[ωB97X-D3(BJ)] gaseous TiH2Cl2, name: dichlorodihydridotitanium: Ti-H distance (center to ligand) = 1.668 Å, Ti-Cl distance (center to ligand) = 2.164 Å, Cl-Ti-Cl angle = 120 degrees, Cl-Ti-H angle = 107 degrees, H-Ti-H angle = 106 degrees
[PBEsol on HSE06 geometries] ferroelectric orthorhombic HfO2, hydrogen in an interstitial position (H_i), charge 0, spin 1/2, about C1 symmetry, nucleus: Hf with 7 O at 2.04 to 2.32 Å and 1 H at 2.30 Å, 2.3 Å from the atom with the most spin (remark: hardly checked against measurements for such a metal; this charge is never the stable one; the electron may be partly the host's own; the orbital term is left out, and may be large; the isotropic part lacks core polarization): isotropic ¹⁷⁷Hf hyperfine coupling a = -4.01 MHz, axial ¹⁷⁷Hf hyperfine coupling b (A∥ = a + 2b) = 2.83 MHz
[CCSD(T)//ωB97X-D3(BJ)] reaction OsH2(g) + e⁻ → OsH⁺(g) + H(g) + 2e⁻ (remark: not checked against measurements): thermochemical threshold energy at 0 K = 10.90 eV
[r2SCAN with a full core hole] Ga2O3 with an amorphous structure, O atom (neighbours Ga at 1.81 Å (which has 3 O), Ga at 1.89 Å (4 O), Ga at 1.97 Å (6 O); 2.83 Å from the defect) at an O vacancy (charge 0; the missing O was bonded to 3 Ga; nearest metals Ga at 1.3 Å, Ga at 1.8 Å, Ga at 1.9 Å, Ga at 3.2 Å and Ga at 3.4 Å), broadened by 1 eV, energy scale aligned to the experimental peak of ZnO (remark: such values missed their lab check; a learned potential made the glass; includes a lasting rearrangement of the glass): onset of the O K-edge absorption (where the cross-section reaches 0.25 Mb) = 532.93 eV, centroid of the O K-edge absorption (over 528 to 548 eV) = 539.14 eV, peak energy of the O K-edge absorption (1st of 3 peaks) = 534.7 eV, peak energy of the O K-edge absorption (2nd of 3 peaks) = 537.0 eV, peak energy of the O K-edge absorption (3rd of 3 peaks) = 542.8 eV
[DFT-HSE06] Si, substitutional antimony next to nitrogen in an interstitial position (Sb_Si–N_i), total magnetic moment 0 μB for q = +2 and 1 μB for q = +1 (remark: such energies were too low in their lab check): vertical emission energy if radiative (electron capture at charge +2) = 0.86 eV, vertical photoionization energy (electron release from charge +1) = 1.13 eV, vertical photoionization energy (hole release from charge +2) = 0.28 eV
[scalar-relativistic MP2] isolated Li⁰–Ba⁰ atom pair, head-on approach along the lowest potential curve found, at the stated c.m. energy (remark: not checked against measurements; less sure, as one determinant describes the pair poorly): distance of closest approach (at 300 eV) = 0.560 Å
[TASK on r2SCAN geometries] hexagonal SiC (4H, P6₃mc) with 1.0×10²¹ B atoms/cm³ occupying 2.08% of the C positions, dopants: neutral and periodic, site: quasi-cubic, neighbors: 4 Si, lattice: undoped r2SCAN, site symmetry: 3m, SOC: off (remark: not checked against measurements; another form is close in energy, and other methods may prefer it): Fermi level below the valence band edge = 0.104 eV, Fermi level below the conduction band edge = 2.907 eV
[HSE06-D3//r2SCAN+rVV10] trisilylamine adsorbed on 4H-SiC(0001), with one OH on each top Si atom, 1.02 intact molecules per nm² (remark: not checked against measurements; an idealized termination): adsorption energy (negative if bound) = -0.57 eV
[RPBE//rev-vdW-DF2] reaction TiCl4* + H* → TiCl3* + HCl* on the N/Ti-terminated TiN(100) surface (remark: the saddle is only one stage's, and another may be higher; freeing the products takes more than this barrier; DFT didn't follow the whole path; a reactant or product has no intact minimum): activation barrier from the separately adsorbed reactants = 1.82 eV
[DFT-HSE06] near-interface O vacancy in HfO2/Si(001), 1.0 Å into the amorphous HfO2 from interface 2, the lower (001) face of Si against HfO2, at a site bonded to 1 Hf + 1 Si, Fermi level at the VBM of Si, against O2 molecules (remark: one site in one model; a lower structure may be missing; not checked against measurements): formation energy (charge +2) = 5.08 eV
[DFT-r2SCAN] amorphous In-Ga-Zn oxide (In:Ga:Zn = 2:1:1), In atom (bonded to 5 O; 2.85 Å from the defect) at interstitial H (charge -1; as a hydroxyl; nearest metals Zn at 2.4 Å, Zn at 2.5 Å, In at 2.6 Å, In at 2.8 Å and In at 3.0 Å) (remark: not checked against measurements; a learned potential made the glass; metals trap two of the electrons, and in HSE06 such forms are almost never as stable as charge +1; without the cell's charged background, about 0.2 eV higher per unit of positive charge; with the core hole its sign may differ): initial-state In 1s binding-energy shift (relative to its element's mean in the defect-free film) = 0.11 eV, initial-state In 1s binding-energy shift (relative to the same atom without the defect) = 0.10 eV
[CCSD(T)//ωB97X-D3(BJ)] gas-phase ion-pair formation e⁻ + AlH2(OtBu) → AlH2⁻ + OtBu⁺ (rearranged) + e⁻ (remark: not checked against measurements): thermochemical threshold energy at 0 K = 9.91 eV
[DFT-r2SCAN] Al3 Sc1 in Pm-3m, freestanding (110) thin film (t = 0.72 nm), 5-atomic-layer slab, Al termination on both surfaces, ordered O overlayer adsorbed on the upper one at a coverage of 4.2 atoms/nm², 300 K, current ∥ [1-10] (remark: not checked against measurements): ballistic conductance per width (Fermi level shifted by -0.2 eV) = 3.16 G₀/nm, ballistic conductance per width (Fermi level shifted by -0.1 eV) = 2.69 G₀/nm, ballistic conductance per width (Fermi level shifted by +0.1 eV) = 2.89 G₀/nm, ballistic conductance per width (Fermi level shifted by +0.2 eV) = 2.75 G₀/nm
[ωB97M-V//ωB97X-D3(BJ)] gaseous SnCp2, name: bis(cyclopentadienyl)tin: change in the cation's energy on relaxing from the neutral's geometry (the cation is rearranged) = -0.66 eV
[r2SCAN-D4//ωB97X-D3(BJ)] the gas-phase ion-pair formation e⁻ + TiH2F2 → TiHF2⁺ + H⁻ + e⁻ (remark: not checked against measurements): thermochemical threshold energy at 0 K = 10.58 eV
[DFT-r2SCAN] a-InGaZnO4 at a low density of 5.24 g/cm³, In atom (bonded to 4 O at 1.97 to 2.21 Å), no defects, quench #7 (remark: such values missed their lab check, which had only other elements; a learned potential made the glass; the sign means little, as η is near 1): quadrupole coupling C_Q of ¹¹⁵In = -350 MHz, field-gradient asymmetry η = 0.99